We ran DFT (r2SCAN) on Ti3V2CN4 in R-3m (+2.4% uniaxial strain along [11-20]) and found that its electronic DOS in a window of about ±0.2 eV centered on the Fermi energy is 0.482 states/eV per atom.

When Nb2W3C2N3 in P-6m2 (-1% biaxial strain in the (0001) plane) is calculated with RPBE, the electronic DOS in a window of about ±0.2 eV centered on the Fermi energy is 0.277 states/eV per atom.

We ran DFT-PBEsol on VPtTe4 in P2/m (+2.4% biaxial strain in the (001) plane, other dimensions held) and found that its electronic DOS in a window of about ±0.2 eV centered on the Fermi energy is 0.663 states/eV per atom, its spin polarisation in the vicinity of the Fermi level is 52.41 %, its largest on-site spin moment is 1.614 Bohr magnetons, its strain energy is 8.354 meV atom⁻¹ and its mean biaxial stress (tension positive) is 2.005 GPa.

We ran GFN1-xTB (tight binding) on carborundum in P-6m2 and found that its electronic DOS in a window of about ±0.2 eV centered on the Fermi energy is 0.405 states/eV per atom, its mean Fermi speed is 5.684 10⁵ m/s and its energy difference ΔE with respect to the R3m phase is 1355 meV atom⁻¹.

We ran DFT-PBE on Ni3Zn3Sn2 in Pmm2 (-1% uniaxial strain along [001]) and found that its electronic DOS in a window of about ±0.2 eV centered on the Fermi energy is 0.447 states/eV per atom, its strain energy is 0.183 meV atom⁻¹ and its σ (uniaxial, tension positive) is -0.171 GPa.

When rock-salt columbium carbide in Fm-3m (at 1.5 GPa) is calculated with RPBE, the electronic DOS in a window of about ±0.2 eV centered on the Fermi energy is 0.374 states/eV per atom and the mean Fermi speed is 7.972 10⁵ m/s.

We ran DFT (r2SCAN) on CSi3 in P-4m2 (+1.5% shear strain between [100] and [001]) and found that its electronic DOS in a window of about ±0.2 eV centered on the Fermi energy is 0.102 states/eV per atom.

When Ag3Sb in Pm-3m (at 10 GPa) is calculated with DFT (LDA), the electronic DOS in a window of about ±0.2 eV centered on the Fermi energy is 0.269 states/eV per atom.